DFT results

- Si-Br bond cleavage in SiH(SiH3)2-Br (cluster model of halogen-etched Si) by aqueous HF2⁻, 3 further explicit waters, etchant at 1 mol/L, associative path: B3LYP-D4/C-PCM (remark: this method missed its lab check) ΔG at 25 °C from the lower to the upper of the two points defining the ωB97M-V barrier 71.7 kJ mol⁻¹
- bulk TiO2 (P42/mnm), etch reaction TiO2(s) + 4 CF3COOH(g) → Ti(CF3COO)4(g) + 2 H2O(g): rev-vdW-DF2//r2SCAN+rVV10 (remark: only r2SCAN+rVV10 has a lab check's verdict) total reaction energy per atom removed 0.78 eV
- SiO2/Si(001), O atom (bonded to 2 Si at 1.62 to 1.66 Å with an angle of 156°; 2.5 Å from the defect's centre; 0.3 Å into the amorphous SiO2 from the interface) at an O vacancy (charge 0; 0.5 Å into the amorphous SiO2 from the interface) in a stack: HSE06 (remark: one small model of the interface) IAO-derived net atomic charge q(O) in the ground state -0.90 e
- B2H6 on clean C54-TiSi2(001), coverage 0.64 per nm², intact: r2SCAN+rVV10 (remark: the thin slab distorts; the surface is metastable, as it has a lower form; at best metastable, as a reacted form is lower in r2SCAN+rVV10) energy cost of deforming the surface to its adsorbed geometry 0.13 eV, adsorbate deformation energy 0.03 eV, ΔE_int of the deformed adsorbate and slab -0.82 eV, change in nonlocal dispersion energy on adsorption -0.20 eV
- SrPd2Bi2 (P4/nmm), r2SCAN structure: PBEsol (remark: without dispersion, so weakly bound layers or chains may lie too far apart) ballistic-limit conductance per cross-sectional area, current crossing the (001) plane 0.224 ×10¹⁵ S/m², ballistic-limit conductance per cross-sectional area, current crossing the (100) plane 0.450 ×10¹⁵ S/m², ballistic-limit conductance per cross-sectional area, current crossing the (110) plane 0.437 ×10¹⁵ S/m², ballistic-limit conductance per cross-sectional area, current crossing the (101) plane 0.434 ×10¹⁵ S/m², ballistic-limit conductance per cross-sectional area, current crossing the (111) plane 0.428 ×10¹⁵ S/m²
- gas-phase reaction SiH3N(C(CH3)(NCH3))(CH3) → SiH3NC(CH3)(NCH3) + CH3: rev-vdW-DF2//PBE0-D3(BJ) (remark: not checked against measurements; a species has a lower, rearranged form) enthalpy change for the reaction at 298 K 334.5 kJ mol⁻¹
- wurtzite-type Al0.75Sc0.25N substituted with zinc on 12.5% of the cation sites and compensating nitrogen vacancies on 4.17% of the nitrogen sites, stress-free, one quasi-random Al30Sc12Zn6N46 cell, lowest unconstrained path found for polarization reversal in 48 formula units: LDA (remark: not checked against measurements) ferroelectric switching barrier 52.1 meV per formula unit
- amorphous-phase Ga2O3, Ga atom (bonded to 4 O; 3.48 Å from the defect) at interstitial H (charge -1; as a hydroxyl; nearest metals Ga at 2.5 Å, Ga at 2.5 Å, Ga at 2.6 Å, Ga at 2.7 Å and Ga at 2.7 Å): r2SCAN (remark: such values missed their lab check; a learned potential made the glass; metals trap two of the electrons, and in HSE06 such forms are almost never as stable as charge +1; includes a lasting rearrangement of the glass) ⁷¹Ga quadrupolar coupling constant C_Q -23.1 MHz, asymmetry ηQ of the quadrupole coupling tensor 0.29
- O segregated at the fcc Rh Σ5 (310)[001] symmetric tilt GB, interstitial, 4.38 solute atoms per nm²: LAK + Landauer transport (remark: the same calculation in r2SCAN missed its lab check on pure metals' clean boundaries; the solute changed the boundary's structure; the functionals differ widely on the added resistance; may not be converged) segregation-induced change in GB specific resistance 0.060 fΩ m², RA product 0.563 fΩ m², mean electron reflectance 57.3 %, Landauer–Büttiker conductance per unit area 1.018 ×10¹⁵ S/m²
- ClF3 adsorbed on bare Si0.5Ge0.5(100), with buckled dimers (p(2×2)), coverage 0.82 per nm², reacted: split into Cl (on Ge) and 3 × F (on Si), 3 Cl-F bonds opened: rev-vdW-DF2//r2SCAN+rVV10 (remark: the same calculation in r2SCAN+rVV10 missed its lab check; one random arrangement of the alloy) ΔE_ads, reactive, from the gas phase (exothermic < 0) -12.73 eV
- wurtzite AlN with Lu on 33.3% of the cation sites, (0001) film at 0% biaxial strain, one quasi-random Al32Lu16N48 cell, single domain: PBEsol (remark: not checked against measurements) piezoelectric tensor element e33 2.25 C/m², piezoelectric tensor element e31 -0.74 C/m², piezoelectric tensor element e15 -0.31 C/m², e31,f -2.10 C/m²
- dangling bond on a Si atom bound to one O and two other Si atoms in the vicinity of the interface of HfO2-capped nitrided SiO2 on Si(001), 0.4 Å into the Si from interface 4, the lower (001) face of Si against SiO2: HSE06 (remark: one site in one model) total spin magnetic moment (q = +1) 0.00 Bohr magnetons, nearest-neighbour distance of the Si atom (Si–O), q = +1 1.612 Å, IAO charge of the Si atom, charge state +1 0.85 e
- gas-phase dissociative electron attachment e⁻ + HfCpBr2 → HfCpBr⁻ + Br: ωB97M-V//ωB97X-D3(BJ) (remark: not checked against measurements) thermodynamic threshold energy at 0 K 3.78 eV
- baddeleyite-type HfO2, cobalt substitutional on hafnium, charge 0, spin 5/2, about C1 symmetry, nucleus: O with 1 Co at 2.06 Å and 3 Hf at 2.12 to 2.22 Å, 2.06 Å from the atom with the most spin: HSE06 (remark: a lower, rearranged state exists) isotropic hyperfine parameter a for ¹⁷O -10.8 MHz, axial component of the ¹⁷O hyperfine tensor, (A∥ − A_iso)/2 -2.97 MHz, eQV_zz/h at the ¹⁷O nucleus -1.84 MHz, asymmetry of the EFG tensor 0.48, integrated spin magnetization in the atom's Voronoi volume 0.085 electrons, s-orbital spin population in the atom's PAW sphere 0.007 electrons
- Br⁻ production by DEA to gas-phase CHFBr with CHF as the neutral fragment: ωB97M-V//ωB97X-D3(BJ) (remark: not checked against measurements) thermodynamic threshold energy at 0 K -0.58 eV
- a-InGaZnO (In:Ga:Zn = 1:4:1), O atom (bonded to 1 In and 2 Ga; 2.76 Å from the defect) at an O vacancy holding two H (charge +2; as one H on metal and a hydroxyl; the missing O was bonded to 1 In and 2 Ga; nearest metals Ga at 1.6 Å, Ga at 2.0 Å, In at 2.6 Å, Ga at 3.2 Å and Ga at 3.3 Å): r2SCAN (remark: such values missed their lab check; a learned potential made the glass) NQCC C_Q for ¹⁷O 5.28 MHz, asymmetry ηQ of the quadrupole coupling tensor 0.24